[r2SCAN+rVV10] GaBN2 (Amm2): mean distance from Ga to its 3 nearest neighbours = 1.820 Å
[GGA-PBEsol] Ga3InCo2Y4 (Cm): mean distance from Ga to its 3 nearest neighbours = 2.639 Å, mean distance from In to its 3 nearest neighbours = 2.623 Å
[r²SCAN] GaBaGe (P-6m2) (remark: doubtful: the k-mesh, or the interpolation on it, may be too coarse): mean distance from Ga to its 3 nearest neighbours = 2.500 Å, mean distance from Ge to its 3 nearest neighbours = 2.500 Å